{"formula": "non-crystalline SiO₂ with 4.1 surface OH groups per square nanometer", "case": "reaction O-H* + Ru(EtCp)2 → O-Ru(EtCp)* + EtCpH (Ru(EtCp)2 = bis(ethylcyclopentadienyl)ruthenium) at a full inhibitor layer of (diethylamino)trimethylsilane (bound by SiMe3(NEt2) + H* → SiC3H9* + C4H11N; 2.8 per nm²), less one molecule per cell,, A = 1.45 nm², P = 10 Pa", "xc": "transition-state theory on r2SCAN+rVV10", "remark": "not checked against measurements; one patch of a glass that a learned potential made; the slab has a lower form; with estimated vibrations", "log10 of the pre-exponential factor for product desorption in s⁻¹ at 250 °C": 20.5}
{"formula": "amorphous HfO2 with 6.7 OH per nm²", "case": "reaction CoCp2 → Co(C5H5)* + C5H5* (CoCp2 = bis(cyclopentadienyl)cobalt), 1.19 nm² cell, gas at 10 Pa", "xc": "transition-state theory on HSE06-D3(BJ)//r2SCAN+rVV10", "remark": "r2SCAN+rVV10 missed its lab check on sticking probabilities; a lower path may exist; a spin crossing wasn't calculated; a structure isn't fully relaxed; its electronic state is in doubt; one patch of a glass that a learned potential made; the path was followed in a higher electronic state; the saddle covers only part of the step; with estimated vibrations", "log10 of the forward rate constant from the adsorbed state (s⁻¹) at 250 °C": 0.1}
{"formula": "clean W(110)", "case": "tris(methylcyclopentadienyl)yttrium adsorbed on a full inhibitor layer of aniline (bound by aniline → C6H6N* + ½ H2; 2.7 per nm²), in-plane cell area 1.48 nm²", "xc": "transition-state theory on optB88-vdW//r2SCAN+rVV10", "remark": "not checked against measurements; with estimated vibrations", "Arrhenius activation energy for molecular desorption (250 °C) [eV]": 1.12, "lg(k_des/s⁻¹), molecular desorption, T = 150 °C": 4.9, "lg(k_des/s⁻¹), molecular desorption, T = 250 °C": 7.5, "lg(k_des/s⁻¹), molecular desorption, T = 350 °C": 9.2}
{"formula": "clean TiN(100)", "case": "reaction C2H5O* → C2H4 + O* + H* at a full inhibitor layer of ethanol (bound by EtOH → C2H5O* + ½ H2; 6.7 per nm²), in-plane cell area 1.78 nm²", "xc": "transition-state theory on r2SCAN+rVV10", "remark": "this method missed its lab check on layers' densities and losses; with estimated vibrations", "log10 of the rate coefficient for desorption of the gaseous product in s⁻¹ at 250 °C": 12.5}